Simulation summary

| Compound | Method | Remark | log₁₀ of the second-order rate constant (cm³ molecule⁻¹ s⁻¹) in the infinite-pressure limit at 100 °C | log₁₀ of the second-order rate constant (cm³ molecule⁻¹ s⁻¹) in the infinite-pressure limit at 200 °C | log₁₀ of the second-order rate constant (cm³ molecule⁻¹ s⁻¹) in the infinite-pressure limit at 300 °C | log₁₀ of the second-order rate constant (cm³ molecule⁻¹ s⁻¹) in the infinite-pressure limit at 400 °C |
|---|---|---|---|---|---|---|
| the gas-phase protolysis TaH2(CH3)Cl2 + H2 → TaH3Cl2 + CH4 | transition-state theory with Eckart tunneling on CCSD(T)//ωB97X-D3(BJ) | the same calculation in ωB97M-V missed its lab check on rates; its basis overbinds saddles with such heavy atoms, so the barrier is probably too low | -21.5 | -19.6 | -18.3 | -17.3 |
| the gas-phase oxidative addition IrCl3 + H2O → IrH(OH)Cl3 | transition-state theory with Eckart tunneling on CCSD(T)//ωB97X-D3(BJ) | the same calculation in ωB97M-V missed its lab check on rates; may be far slower at low pressure; the pair may be trapped as a complex; strong spin-orbit coupling is left out; its basis overbinds saddles with such heavy atoms, so the barrier is probably too low | -21.7 | -20.0 | -18.8 | -17.9 |